Simulation summary

| Crystal | Symmetry | System | Functional | Remark | Result |
|---|---|---|---|---|---|
| monoclinic lead hafnium zirconium oxide Pb2Hf2ZrO8 | C2/m | at a pressure of 10 GPa | WC | - | calculated bandgap 3.1 eV |
| trigonal CdHgSSe | P3m1 | (0001) plane strained biaxially by -2.4% | WC | - | calculated bandgap 0.0 eV |
| orthorhombic Ca2SnO4 (dicalcium stannate) | Pbam | +3% biaxial strain parallel to (001), zero out-of-plane strain | rigid-ion Morse (force field) | - | energy relative to the unstrained structure 20.32 meV per atom; mean in-plane stress σ∥ (positive = tensile) 7.499 GPa |
| NaTlMnH6 | F-43m | - | rSCAN | not the ground state; doubtful | directionally averaged hole effective mass (harmonic mean) 0.908 m₀ |
| hexagonal MnNi5 intermetallic | P-62m | - | LDA | - | net magnetic moment μ 0.9 Bohr magnetons per atom |
| orthorhombic Ag2HgGeSeTe3 | Aem2 | Cm chemical order, 42% hetero-pairs | MS-PBEl | doubtful: it includes the strain energy of another functional's geometry | E − E(Cm order, 50% unlike pairs) 0.585 meV per atom |
| orthorhombic SnPb3Se2Te2 | Cmmm | - | MACE-MPA-0 (machine-learned potential) | - | lowest optical phonon frequency at Γ (imaginary shown as negative) -71.95 cm^-1 |
| orthorhombic Ag2SbGaSe4 | Fmm2 | - | r2SCAN | - | calculated bandgap 0.3 eV |